Computed values

compound; system; theory; remark; lattice thermal conductivity at 200 K [W/(m K)]; lattice thermal conductivity at 400 K [W/(m K)]; lattice thermal conductivity at 600 K [W/(m K)]
zincblende silicon carbide; H-on-C substitution (H_C), [defect] = 1×10²⁰ cm⁻³, q = +3, ignoring scattering from mobile carriers; HSE06 (partly with r2SCAN force constants) + T-matrix and Boltzmann transport; "the same calculation in r2SCAN missed its lab check on dopants that give free carriers; the defect's scattering is probably a little low; from a small supercell, whose images affect the defect strongly; rough, as an atom is too loosely held to be harmonic"; 242; 154; 115